According to r2SCAN, NaLiZn2Bi2 [P-3m1, trigonal] (temperature: 300, doping: 20) has a two-signed Seebeck coefficient S (T = 300 K) of 0 μV K⁻¹.
According to r2SCAN, Li4CeSi2 [R-3m, rhombohedral] (temperature: 300, doping: 20) has a two-signed Seebeck coefficient S (T = 300 K) of -352 μV K⁻¹.